At the DD-r2SCAN level, a missing O atom complexed with a substitutional F impurity at the O site in monoclinic HfO₂ (on the O site with 4 Hf neighbours at a mean 2.20 Å and the O site with 3 Hf neighbours at a mean 2.08 Å, net spin 1 μB at charge +2 and 0 μB at charge +1, in a metastable form at charge +2) (remark: the pair isn't bound at some charges; such values missed their lab check) shows a vertical emission energy for radiative capture of an electron by the defect in charge state +2 of 1.63 eV and a Franck-Condon photoionization energy for electron release from charge +1 of 3.68 eV.
At the r2SCAN level, a silicon–nitrogen divacancy in β-Si₃N₄ (on the N site with 3 Si neighbours at a mean 1.74 Å, net spin 1 μB at charge 0 and 0 μB at charge -1, in a metastable form at charge 0) (remark: such energies were too low in their lab check) shows a vertical emission energy for radiative capture of an electron by the defect in charge state 0 of 3.57 eV and a vertical photoionization energy for hole emission from charge state 0 of 1.42 eV.
According to r2SCAN, a substitutional Re impurity at the Si site in 4H-SiC (on the quasi-cubic site of Si, net spin 2 μB at charge +1 and 1 μB at charge 0) (remark: such energies were too low in their lab check) has a vertical emission energy for radiative capture of an electron by the defect in charge state +1 of 0.68 eV, a Franck-Condon photoionization energy for electron release from charge 0 of 1.20 eV, a classical (Franck-Condon) emission energy for radiative hole capture at charge 0 of 1.40 eV and a vertical photoionization energy for hole emission from charge state +1 of 1.92 eV.